Computed values

According to B3LYP-D4/C-PCM with 12 explicit outer waters, [Mn(C₃H₂O₄)(OH)(H₂O)₄]⁻(aq) (octahedral, sextet, ligand bound by 1 carboxyl O; ligand, in any protonation state: malonate) has an average Mn–O bond distance for coordinated carboxy groups of 2.234 Å, an average manganese–hydroxide bond distance of 2.093 Å, an average manganese–water bond length of 2.268 Å, a number of solute–H···OH₂ hydrogen bonds to the outer waters of 6 and a H-bond count with outer waters (solute as acceptor) of 10.